First-principles data

r²SCAN+rVV10 predicts that a C atom (in C6H18HfN3OZn; bonded to 3 H and N; one of 6 alike) of the adsorbed product of the step Zn-O-H* + Hf(NMe2)4 → Zn-O-Hf(NMe2)3* + HNMe2 (earlier: ZnMe2 binds at O-H and loses Me as CH4, then H2O replaces the grafted group's Me with OH, releasing CH4) on OH-terminated α-cristobalite SiO2(101) bearing 4.9 single Si–OH groups per square nanometer (coverage 0.61 × 10¹⁴ cm⁻²) (remark: the product may have lower forms) has a min. C-H bond distance of 1.09 Å, a length of the longest carbon–hydrogen bond of 1.10 Å, a d(C–N) of 1.45 Å and a z − z(top heavy atom of the adsorbate-free surface) of 5.9 Å.